{"formula": "rhombohedral Mn2 N1 Rh1", "sg": "No. 166", "xc": "r2SCAN", "colour parameter L*": 79, "CIELAB a* (+ red, − green)": 2, "yellowness (b*)": 3, "chroma C*": 4}
{"formula": "monoclinic Ga3 Pd1 Y3", "sg": "No. 12", "xc": "r2SCAN", "colour parameter L*": 75, "CIELAB a* (+ red, − green)": -2, "yellowness (b*)": 11, "chroma C*": 11}
{"formula": "tetragonal Co8 Pt1", "sg": "No. 139", "xc": "r2SCAN", "bulk elastic modulus [GPa]": 202}
{"formula": "monoclinic Co1 Ni1 O8 P2", "sg": "No. 11", "xc": "r2SCAN+U", "elastic constant C11 [GPa]": 139, "elastic constant C12 [GPa]": 15.4, "elastic constant C13 [GPa]": 39.1, "elastic constant C22 [GPa]": 200, "elastic constant C23 [GPa]": 11.5, "elastic constant C33 [GPa]": 160}
{"formula": "cubic Cu1 Ir1 Mg2", "sg": "No. 225", "xc": "r2SCAN", "average volume of magnesium atoms by Bader partitioning [Å^3]": 5.2, "average volume of iridium atoms by Bader partitioning [Å^3]": 31.0, "average volume of copper atoms by Bader partitioning [Å^3]": 17.9}
{"formula": "Li2PuN2", "sg": "P-3m1", "xc": "r2SCAN", "Pu 6d electron count per atom (filled states)": 1.7, "Pu 6d-band center vs. E_F (occupied states) [eV]": -3.57, "Pu 5f electron count per atom (filled states)": 5.0, "Pu 5f-band center vs. E_F (occupied states) [eV]": -1.69, "N 2p electron count per atom (filled states)": 4.1, "N 2p-band center vs. E_F (occupied states) [eV]": -3.11}
{"formula": "LaAuBi2", "sg": "I4/mmm", "xc": "r2SCAN+rVV10", "mean atoms-in-molecules (AIM) charge on La [e]": 1.51, "mean atoms-in-molecules (AIM) charge on Au [e]": -0.71, "mean atoms-in-molecules (AIM) charge on Bi [e]": -0.40}
{"formula": "monoclinic Ca1 Ni1 Sr1", "sg": "No. 11", "xc": "r2SCAN+rVV10", "modulus of rigidity [GPa]": 9.2, "elastic modulus (E) [GPa]": 24.0, "Poisson's ratio": 0.30, "density [g/cm³]": 3.23, "bulk modulus B [GPa]": 19.8, "universal anisotropy index A^U": 6.8}